Calculated properties

TaNbC2 (R-3m) | rev-vdW-DF2 | density of states within about 0.2 eV of the Fermi level 0.334 states/eV per atom | mean Fermi velocity 7.670 10⁵ m/s
B2 CoAl (Pm-3m), +0.75% uniaxial strain along [110] | SevenNet-l3i5 (machine-learned potential) | volume 11.7 Å³/atom